{"formula": "PdMgTe", "sg": "F-43m", "xc": "r2SCAN+rVV10", "shear elastic modulus [GPa]": 25, "Young's modulus E [GPa]": 68}
{"formula": "GaZn3Ba4", "sg": "Pmm2", "xc": "r2SCAN+rVV10", "shear elastic modulus [GPa]": 11, "Young's modulus E [GPa]": 29}
{"formula": "In2Mg4N", "sg": "I41/amd", "xc": "r2SCAN+rVV10", "shear elastic modulus [GPa]": 51, "Young's modulus E [GPa]": 122}
{"formula": "rutile SnO2", "sg": "P42/mnm", "xc": "r2SCAN", "shear elastic modulus [GPa]": 99, "Young's modulus E [GPa]": 256, "measured": "shear modulus 98 GPa (polycrystal, 293 K), Young's modulus 236 GPa (298 K)"}